Simulation summary

When Ru at an Al site of the [1-10] Σ9 (221) symmetric tilt grain boundary in RuAl with the CsCl structure (antisite coverage of 1 atom per 0.80 nm²) is calculated with RPBE (remark: not checked against measurements), the min E_seg vs. substitutional solute in bulk RuAl (E_seg < 0: segregation favored) is -0.44 eV.